DFT results

With hybrid DFT (HSE06), we obtain for wurtzite AlN with Ca on 16.7% of the cation sites and Ti on 16.7% of the cation sites (stress-free, one quasi-random Al32Ca8Ti8N48 cell) (remark: not checked against measurements) a lattice constant a of 3.250 Å and a lattice constant c of 5.099 Å.